Si(100)-(2×1), with one Cl on each dimer atom, etch step (*Si)2SiCl2 + HCl(g) → (*Si)SiCl3 + *SiH (HCl breaking the Si-Si back bond; once the site has reacted with 1 HCl), 1.18 nm² cell by ωB97M-V//r2SCAN+rVV10 (remark: not checked against measurements; includes the strain of a crowded layer) → adsorption energy before reaction (negative if bound) -0.18 eV, reaction energy (from the separated reactants to the product) -0.80 eV
alpha-cristobalite SiO2 (101) surface bearing 4.9 F per square nanometre, ligand transfer F* + AlCl(CH3)2 → CH3* + AlFCl(CH3), which hands CH3 to a top Si atom (originally bonded to 3 O and 1 F), 1.63 nm² cell by ωB97M-V//r2SCAN+rVV10 (remark: not checked against measurements) → adsorption energy before reaction (negative if bound) -0.60 eV, reaction energy (from the separated reactants to the separated products) -0.61 eV, reaction energy (from the separated reactants to the adsorbed products, before desorption) -1.24 eV, desorption energy of the gaseous product 0.63 eV
2×2 adatom structure of clean Ge(111), reaction SiH4(g) → SiH3* + H* (dissociative adsorption; SiH3 goes to the Ge rest atom and H to the Ge adatom) at an adatom and the nearest rest atom (bare Ge and bare Ge), 1.66 nm² cell by rev-vdW-DF2//r2SCAN+rVV10 (remark: not checked against measurements) → adsorption energy before reaction (negative if bound) -0.24 eV, reaction energy (from the separated reactants to the product) -0.55 eV
Si0.5Ge0.5(100)-(2×1) with its dimer atoms each bearing one F, etch step (*Ge)2(*SiF)GeF + F2(g) → (*Ge)(*SiF)GeF2 + *GeF (F2 breaking the Ge-Ge back bond), 1.22 nm² cell by RPBE//r2SCAN+rVV10 (remark: not checked against measurements; one random arrangement of the alloy) → adsorption energy before reaction (negative if bound) 0.24 eV, reaction energy (from the separated reactants to the product) -4.94 eV
β-Si3N4(0001) with 6.0 NH2 and 6.0 NH per nm², reaction N-H* + AlMe2(OiPr) → N-AlMe(OiPr)* + CH4 (first ligand exchange), 1.50 nm² cell by ωB97M-V//r2SCAN+rVV10 with a CCSD(T) cluster correction (remark: not checked against measurements) → adsorption energy before reaction (negative if bound) -1.84 eV, reaction energy (from the separated reactants to the separated products) -1.53 eV, reaction energy (from the separated reactants to the adsorbed products, before desorption) -1.72 eV, desorption energy of the gaseous product 0.19 eV
clean Si(001)-2×1 with a single C atom immediately beneath the site, reaction SiH2Cl2(g) → SiHCl2* + H* (dissociative adsorption) at the two atoms of one dimer (bare Si and bare Si), 2.36 nm² cell by r2SCAN+rVV10 (remark: not checked against measurements) → adsorption energy before reaction (negative if bound) -0.49 eV, reaction energy (from the separated reactants to the product) -2.47 eV